First-principles data

Formula  Space group  Case  experiment  Method  Result
orthorhombic potassium magnesium trichloride  -  -  density 2.34 g/cm³ (orthorhombic perovskite, single crystal, direct density measurement)  r²SCAN+rVV10  crystallographic density Dx 2.39 g/cm^3; energy above the convex hull of competing phases 10 meV atom⁻¹; atomisation energy per atom 3.62 eV atom⁻¹
LaPt2Si2  P4/nmm, #129  (112)-oriented surface  -  r²SCAN  work function φ 3.80 eV